Computed values

When the gas-phase dissociation tBuCHO → tBu + HCO (parent molecule: 2,2-dimethylpropanal) is calculated with CCSD(T)//ωB97X-D3(BJ) (remark: not checked against measurements), the bond cleavage energy at 0 K is 3.45 eV. When the gas-phase dissociation MoOCl(OEt) → MoCl(OEt) + O is calculated with CCSD(T)//ωB97X-D3(BJ) (remark: not checked against measurements; some of this molecule's thresholds have a large triples correction), the bond cleavage energy at 0 K is 6.85 eV. We ran PBE0-D3(BJ)//ωB97X-D3(BJ) on the gas-phase dissociation GeCl3(NEtMe) → GeCl3 + NEtMe (remark: not checked against measurements) and found that its bond cleavage energy at 0 K is 2.89 eV. We ran r2SCAN-D4//ωB97X-D3(BJ) on the gas-phase dissociation SiCl3(NCO) → SiCl2(NCO) + Cl (remark: not checked against measurements) and found that its bond cleavage energy at 0 K is 4.61 eV.